Calculated properties

| crystal | symmetry | method | result | experiment |
|---|---|---|---|---|
| B-Ta2O5 | C2/c | r2SCAN meta-GGA | shear elastic modulus 78 GPa; E 197 GPa | Ta2O5 (phase not stated): shear modulus = 58 GPa (effective C44 of textured sputtered film, surface acoustic waves), Young's modulus = 116 GPa (film, ion-beam sputtered, 150 nm on fused silica, nanoindentation continuous stiffness) |
| barium palladium boride (Ba$_{3}$Pd$_{7}$B$_{2}$) | R-3m | r2SCAN meta-GGA | formation enthalpy -0.54 eV atom⁻¹ | - |
| ScAlCO | R-3m | r2SCAN+rVV10 | shear elastic modulus 131 GPa; E 318 GPa | - |
| intermetallic Zr$_{2}$Fe$_{3}$Al | P6$_{3}$/mmc | r2SCAN meta-GGA | r2SCAN saturation magnetization μ_0M_s 0.00 T | - |